DFT results

Ga₄InNAs₄ [R3m, no. 160], Al dopant on a Ga site (Al_Ga) (site 1 of 4), 1 of 16 replaced | r²SCAN | a-axis length: 3.919 angstrom | unit-cell parameter c: 47.83 angstrom | mean distance between the dopant and its 4 nearest neighbours: 2.425 angstrom | volumetric strain based on volume per atom: 0.036 %
AsSeCl [C2/m, no. 12], ultrathin sheet, 1L | rVV10 | cleavage energy E_cl: 0.33 J m⁻²